Calculated properties

Calculations on Cu3V2O8 [P21/c] with Boltzmann equation in r2SCAN+U yield a coherence fraction κC/κL at 300 K (r2SCAN+U, BTE) of 8.60 % and a mean phonon Γ/ω at 300 K (r2SCAN+U BTE) of 2.03 %.
Calculations on ZrSiTe [P4/nmm] with phonons alone in PBEsol, at 300 K, with spin-orbit coupling yield an electron-phonon resistivity at 300 K (SOC included) of 28.46 μΩ·cm and an electron mean free path at 300 K including spin-orbit coupling of 30.8 nm.
Calculations on GaP with phonons at Γ and the response to a field (r2SCAN+rVV10) yield a static dielectric constant used in AMSET of 11.3 and an effective polar optical phonon energy of 50 meV.
Calculations on ottemannite Sn2S3 with HSE06 with spin-orbit coupling where it matters yield an electron band mass of 0.62 m_0.